formula & space group & case & theory & remark & surface energy [J/m²] \\
\hline
In5As3Sb2 & I-4m2 & (100) surface, 8.9 Å film & PBE+D4 & doubtful: it includes the strain energy of another functional's geometry & 0.57 \\